GW (G₀W₀@PBE) predicts that Gd2S3-type yttrium oxide(001) surface (space group Pnma) (19.2 Å thick) has a calculated E_g^dir of 3.753 eV. In experiments on bulk Y2O3 (cubic, Ia-3), the band gap is 5.6 eV.
HSE12s predicts that thorium disulfide(311) surface (space group Fm-3m) (11.9 Å thick) has a calculated E_g^dir of 3.052 eV.
HISS predicts that a (11-20)-oriented film of potassium copper chloride KCuCl2 (~10 Å thick, indexed on the ordered crystal's axes, outermost K replaced by Cs) has a calculated E_g^dir of 5.452 eV.
sX-LDA predicts that the (010) surface of Cd4ZnSe2Te3 (space group Imm2) (8.8 Å film) has a calculated E_g^dir of 1.780 eV.